Computed values

Calculations on the (01-15) surface plane of rhombohedral Nd2Ga2Se (neodymium gallium selenide) (R-3m, no. 166) with r2SCAN (remark: on (01−15), next to Ga and Nd) yield a barrier to splitting adsorbed H2 in r2SCAN of 0.68 eV, a barrier to splitting gaseous H2 in r2SCAN of 0.511 eV, an energy of H2's fragments side by side in r2SCAN of -0.60 eV and a transition-state energy for splitting H2 in r2SCAN of 0.51 eV.
Calculations on the (121) surface plane of orthorhombic YMn2B6 (yttrium manganese boride) (Immm, no. 71) with r2SCAN (remark: on (121), next to Mn) yield a barrier to splitting adsorbed H2 in r2SCAN of 0.05 eV and a transition-state energy for splitting H2 in r2SCAN of -0.12 eV.
Calculations on the (111) surface of CdIn5O8 (F-43m) with r2SCAN (remark: on the first side of (111), next to In and O) yield a barrier to splitting adsorbed H2 in r2SCAN of 0.52 eV, a barrier to splitting gaseous H2 in r2SCAN of 0.4 eV, an energy of H2's fragments side by side in r2SCAN of -1.32 eV and a transition-state energy for splitting H2 in r2SCAN of 0.40 eV.
With r2SCAN, we obtain for the (111) surface plane of orthorhombic GdNiC2 (gadolinium nickel carbide) (Amm2, no. 38) (remark: on the GdNi side of (111), next to Gd) a barrier to splitting adsorbed H2 in r2SCAN of 0.08 eV and a transition-state energy for splitting H2 in r2SCAN of -0.10 eV.
With r2SCAN, we obtain for the (100) surface plane of cubic Ba3MgO (barium magnesium oxide) (Pm-3m, no. 221) (remark: on the Ba2O side of (100), nearest to O) a barrier to splitting adsorbed H2 in r2SCAN of 0.22 eV, a barrier to splitting gaseous H2 in r2SCAN of 0.13 eV, an energy of H2's fragments side by side in r2SCAN of -0.02 eV and a transition-state energy for splitting H2 in r2SCAN of 0.13 eV.
Calculations on the rhombohedral Zr8O2N3(01-12) surface (R-3m, no. 166) with r2SCAN (remark: on the Zr2N side of (01−12), next to Zr) yield a barrier to splitting adsorbed H2 in r2SCAN of 0.12 eV, a transition-state energy for splitting H2 in r2SCAN of -0.09 eV and an energy of H2's fragments side by side in r2SCAN of -1.74 eV.
Calculations on the (10-14) surface of LaNiO3 (R-3c) with r2SCAN (remark: on (10−14), next to Ni and O) yield a barrier to splitting adsorbed H2 in r2SCAN of 0.38 eV, a barrier to splitting gaseous H2 in r2SCAN of 0.278 eV, an energy of H2's fragments side by side in r2SCAN of -1.50 eV and a transition-state energy for splitting H2 in r2SCAN of 0.28 eV.
Calculations on the tetragonal Nd-Au-Ga compound NdAuGa3(112) surface (I4mm, no. 107) with r2SCAN (remark: on the Au side of (112), next to Au, Ga and Nd) yield a barrier to splitting adsorbed H2 in r2SCAN of 0.79 eV, a barrier to splitting gaseous H2 in r2SCAN of 0.59 eV, an energy of H2's fragments side by side in r2SCAN of 0.08 eV and a transition-state energy for splitting H2 in r2SCAN of 0.59 eV.
With r2SCAN, we obtain for the rhombohedral Fe-Co-Al compound Fe2Co2Al(01-15) surface (R-3m, no. 166) (remark: on (01−15), next to Fe) a barrier to splitting adsorbed H2 in r2SCAN of 0.08 eV and a transition-state energy for splitting H2 in r2SCAN of -0.13 eV.
Calculations on the (100) surface plane of tetragonal Mn6FeSnN2 (manganese iron tin nitride) (P4/mmm, no. 123) with r2SCAN (remark: on the Mn2FeSn side of (100), next to Fe) yield a barrier to splitting adsorbed H2 in r2SCAN of 0.03 eV and a transition-state energy for splitting H2 in r2SCAN of -0.17 eV.
With r2SCAN, we obtain for the wurtzite MgSe(10-10) surface (P63mc, no. 186) (remark: on (10−10), next to Mg and Se) a barrier to splitting adsorbed H2 in r2SCAN of 1.66 eV, a barrier to splitting gaseous H2 in r2SCAN of 1.537 eV, an energy of H2's fragments side by side in r2SCAN of 1.30 eV and a transition-state energy for splitting H2 in r2SCAN of 1.54 eV.
With r2SCAN, we obtain for the orthorhombic Ca-Ag-Au compound Ca2AgAu2(112) surface (Immm, no. 71) (remark: on (112), next to Ag and Ca) a barrier to splitting adsorbed H2 in r2SCAN of 0.40 eV, a barrier to splitting gaseous H2 in r2SCAN of 0.335 eV, an energy of H2's fragments side by side in r2SCAN of -0.40 eV and a transition-state energy for splitting H2 in r2SCAN of 0.33 eV.
With r2SCAN, we obtain for the (010) surface plane of monoclinic MgIrO4 (magnesium iridium oxide) (P2/c, no. 13) (remark: on (010), nearest to O) a barrier to splitting adsorbed H2 in r2SCAN of 0.78 eV.
With r2SCAN, we obtain for the rhombohedral Hf-Al compound Hf6Al7(0001) surface (R-3m, no. 166) (remark: on the Hf side of (0001), next to Hf) a barrier to splitting adsorbed H2 in r2SCAN of 0.18 eV, an energy of H2's fragments side by side in r2SCAN of -0.71 eV and a transition-state energy for splitting H2 in r2SCAN of -0.23 eV.
Calculations on the (10-10) surface plane of hexagonal Sc2Cu3Si (scandium copper silicide) (P63/mmc, no. 194) with r2SCAN (remark: on (10−10), next to Sc) yield a barrier to splitting adsorbed H2 in r2SCAN of 0.01 eV and a transition-state energy for splitting H2 in r2SCAN of -0.21 eV.
Calculations on the (01-12) surface plane of rhombohedral Y2Rh3Ge (yttrium rhodium germanide) (R-3m, no. 166) with r2SCAN (remark: on (01−12), next to Rh) yield a barrier to splitting adsorbed H2 in r2SCAN of 0.03 eV and a transition-state energy for splitting H2 in r2SCAN of -0.17 eV.
With r2SCAN, we obtain for the AlB2-type GdSi2(10-11) surface (remark: on (10−11), next to Gd and Si) a barrier to splitting adsorbed H2 in r2SCAN of 1.06 eV, a barrier to splitting gaseous H2 in r2SCAN of 0.913 eV, an energy of H2's fragments side by side in r2SCAN of 0.31 eV and a transition-state energy for splitting H2 in r2SCAN of 0.91 eV.
Calculations on the (001) surface of NdRe2Si2B (P4/mmm) with r2SCAN (remark: on (001), next to Nd and Si) yield a barrier to splitting adsorbed H2 in r2SCAN of 0.13 eV, an energy of H2's fragments side by side in r2SCAN of -0.58 eV and a transition-state energy for splitting H2 in r2SCAN of -0.04 eV.
With r2SCAN, we obtain for the (10-10) surface of Zr2AlN (P63/mmc) (remark: on (10−10), next to Zr) a barrier to splitting adsorbed H2 in r2SCAN of 0.10 eV and a transition-state energy for splitting H2 in r2SCAN of -0.18 eV.
With r2SCAN, we obtain for the (114) surface plane of tetragonal Pt2AuH2 (platinum gold hydride) (I4/mmm, no. 139) (remark: on (114), nearest to Pt) a barrier to splitting adsorbed H2 in r2SCAN of 0.01 eV and an energy of H2's fragments side by side in r2SCAN of -0.50 eV.
With r2SCAN, we obtain for the cubic Zr-Zn compound ZrZn(110) surface (Pm-3m, no. 221) (remark: on (110), next to Zr) a barrier to splitting adsorbed H2 in r2SCAN of 0.17 eV.
Calculations on the (0001) surface plane of hexagonal Zr5Ge3 (zirconium germanide) (P63/mcm, no. 193) with r2SCAN (remark: on the ZrGe side of (0001), next to Zr) yield a barrier to splitting adsorbed H2 in r2SCAN of 0.11 eV and a transition-state energy for splitting H2 in r2SCAN of -0.21 eV.
With r2SCAN, we obtain for the (010) surface of Cu2CdGeTe3Se (Cm) (remark: on (010), next to Cu) a barrier to splitting adsorbed H2 in r2SCAN of 0.66 eV, a barrier to splitting gaseous H2 in r2SCAN of 0.589 eV and a transition-state energy for splitting H2 in r2SCAN of 0.59 eV.
With r2SCAN, we obtain for the orthorhombic LuFeO3(121) surface (Pnma, no. 62) (remark: on (121), next to Fe and O) a barrier to splitting adsorbed H2 in r2SCAN of 0.77 eV, a barrier to splitting gaseous H2 in r2SCAN of 0.55 eV and a transition-state energy for splitting H2 in r2SCAN of 0.55 eV.
Calculations on the (001) surface plane of tetragonal Sc2O (scandium oxide) (I41/amd, no. 141) with r2SCAN (remark: on (001), next to Sc) yield a barrier to splitting adsorbed H2 in r2SCAN of 0.20 eV, an energy of H2's fragments side by side in r2SCAN of -1.96 eV and a transition-state energy for splitting H2 in r2SCAN of -0.22 eV.
With r2SCAN, we obtain for the rhombohedral Ca-Ag-Al compound Ca3Ag2Al7(10-11) surface (R-3m, no. 166) (remark: on (10−11), next to Ca) a barrier to splitting adsorbed H2 in r2SCAN of 0.25 eV, a barrier to splitting gaseous H2 in r2SCAN of 0.16 eV and a transition-state energy for splitting H2 in r2SCAN of 0.16 eV.
With r2SCAN, we obtain for the (112) surface plane of tetragonal SrMg6Si2 (strontium magnesium silicide) (P4/mmm, no. 123) (remark: on (112), next to Mg and Sr) a barrier to splitting adsorbed H2 in r2SCAN of 0.41 eV, a barrier to splitting gaseous H2 in r2SCAN of 0.311 eV and a transition-state energy for splitting H2 in r2SCAN of 0.31 eV.
Calculations on the (112) surface of La2ZnBi4 (P-4m2) with r2SCAN (remark: on (112), next to Bi, La and Zn) yield a barrier to splitting adsorbed H2 in r2SCAN of 0.76 eV, a barrier to splitting gaseous H2 in r2SCAN of 0.606 eV, an energy of H2's fragments side by side in r2SCAN of 0.31 eV and a transition-state energy for splitting H2 in r2SCAN of 0.61 eV.
With r2SCAN, we obtain for the (10-10) surface plane of hexagonal Zr5CuSb3 (zirconium copper antimonide) (P63/mcm, no. 193) (remark: on (10−10), next to Zr) a barrier to splitting adsorbed H2 in r2SCAN of 0.07 eV, an energy of H2's fragments side by side in r2SCAN of -1.17 eV and a transition-state energy for splitting H2 in r2SCAN of -0.25 eV.
Calculations on the η-Ti4Cu2O(111) surface with r2SCAN (remark: on the Ti side of (111), next to Ti) yield a barrier to splitting adsorbed H2 in r2SCAN of 0.02 eV, an energy of H2's fragments side by side in r2SCAN of -2.32 eV and a transition-state energy for splitting H2 in r2SCAN of -0.58 eV.
With r2SCAN, we obtain for the tetragonal Nb-Pd-Ag compound NbPd6Ag(001) surface (P4/mmm, no. 123) (remark: on the PdAg side of (001), next to Pd) a barrier to splitting adsorbed H2 in r2SCAN of 0.20 eV and a transition-state energy for splitting H2 in r2SCAN of -0.16 eV.
With r2SCAN, we obtain for the (001) surface plane of tetragonal Y4ZrN5 (yttrium zirconium nitride) (I4/m, no. 87) (remark: on (001), next to N and Y) a barrier to splitting adsorbed H2 in r2SCAN of 0.45 eV, a barrier to splitting gaseous H2 in r2SCAN of 0.335 eV, an energy of H2's fragments side by side in r2SCAN of -0.03 eV and a transition-state energy for splitting H2 in r2SCAN of 0.33 eV.